Calculated properties

DFT (r2SCAN) run on MnNi2Al3 (No. 123), (103) surface plane, top layer MnNi2Al3, then MnNi2Al3 finished: moment within spheres of topmost atoms (Mn) = 3.79 μB